Computed values

formula  space group  case  expt.  theory  remark  result
MoO2  -  sheet  -  PBE  -  electron affinity 5.93 eV
Ta3Nb3AsP5  Cm  -3.6% uniaxial strain along [001]  -  PBEsol  -  lattice constant a 11.91 Å; lattice constant b 3.383 Å; lattice constant c 9.641 Å; density 9.336 g/cm³; mean distance to the nearest neighbour 2.503 Å; shortest distance from Nb to its first shell of neighbours 2.481 Å
scandium mononitride (ScN)  P63/mmc  -  ScN (rock-salt, Fm-3m): smallest direct gap = 2.1 eV  r2SCAN  -  calculated smallest direct gap 1.531 eV
hcp zinc metal  -  uniaxial strain ∥ [0001]: +2%  unstrained Zn (hcp, P63/mmc): highest zone-centre phonon = 4.57 THz, or 152 cm⁻¹ (80 K, Γ3+ mode)  PET-OMat-S (machine-learned potential)  without LO-TO splitting  highest zone-center phonon 158 cm-1